Calculated properties

[r²SCAN] Al1 Ga3 In2 O12 Y2 [#146] (remark: doubtful: it includes the strain energy of another functional's geometry): energy of mixing from YInGa2O6 and YInAl2O6 in the R3 structure = -0.600 meV/atom